DFT results

PBE run on sinoite (disilicon dinitride oxide) finished: conduction-band effective mass = 0.45 m_0
PBEsol run on ordered MgSe₀.₅Te₀.₅ in #31 finished: conduction-band effective mass = 0.18 m_0
PBEsol run on ordered W₀.₅Mo₀.₅Se₂, isolated sheet (remark: doubtful) finished: conduction-band effective mass = 0.50 m_0
PBE run on strontium zirconium tin oxide (Sr₃ZrSn₂O₉) in #65 finished: conduction-band effective mass = 0.31 m_0
r²SCAN+D4 run on Mg2CdZnSe4 in Cm finished: conduction-band effective mass = 0.17 m_0
PBE+D3(BJ) run on BiSb3Se4Te2 in Pm, +3% biaxial strain in the (001) plane, other dimensions held finished: conduction-band effective mass = 0.13 m_0
r²SCAN run on magnesium aluminum zirconium oxide (MgAl₂ZrO₆) in #155 finished: conduction-band effective mass = 0.76 m_0
PBE run on GeO2 in C2221 finished: conduction-band effective mass = 0.49 m_0